Simulation summary

(CH$_3$)$_3$CN adsorbed on Mo(111), A = 1.55 nm² by r²SCAN+rVV10//rev-vdW-DF2 (remark: not checked against measurements; the surface itself rearranges; a forced packing, past saturation) => ΔE$_f$ per adsorbate at θ = 5.2 nm⁻² (ref. CH$_4$(g), NH$_3$(g), H$_2$(g)) 3.11 eV
an adlayer of atomic Cl on Rh(211), 1.07 nm² cell by RPBE//rev-vdW-DF2 (remark: the surface itself rearranges) => mean energy of formation per adsorbate from Cl$_2$(g) at 11.2 per nm² -1.01 eV, mean energy of formation per adsorbate from Cl$_2$(g) at 12.2 per nm² -0.92 eV, mean energy of formation per adsorbate from Cl$_2$(g) at 13.1 per nm² -0.81 eV, mean energy of formation per adsorbate from Cl$_2$(g) at 15.0 per nm² -0.55 eV
adlayer of atomic Ti on Si/Ti-terminated C54-TiSi2(131) (axes a < b < c), A = 1.11 nm² by RPBE//rev-vdW-DF2 (remark: not checked against measurements; lies above a mixture of thinner and denser layers in rev-vdW-DF2) => integral formation energy per adsorbate at 9.0 nm⁻², Ti(s) reference 0.21 eV
an adlayer of Cp on Ru(10-15), 1.69 nm² cell by RPBE//rev-vdW-DF2 (remark: not checked against measurements) => average formation energy per adsorbed species at 4.1 per square nanometre, relative to CH$_4$ and H$_2$ in the gas phase 6.47 eV